First-principles data

the Pd(111)/zinc blende-type BN(110) interface was studied in r²SCAN+rVV10 with HSE06 band edges, where its E_c − E_F at the interface equals 3.16 eV.

Within r²SCAN+rVV10 with HSE06 band edges, cubic ScPt3(100) on orthorhombic Ba2PdF6(100) (remark: this method failed a lab check: a barrier's change between two metals on one substrate) is found to have an E_c − E_F at the interface of 1.12 eV and an E_F − E_v at the interface of 2.91 eV.